HSE06 run on LaYTl2Te3S (space group Pm) finished: calculated bandgap = 1.61 eV
PET-OMat-S (machine-learned potential) run on CoCN2 (space group P63/mmc) finished: maximum zone-centre phonon frequency ω_max of the modelled cell = 1937 cm^-1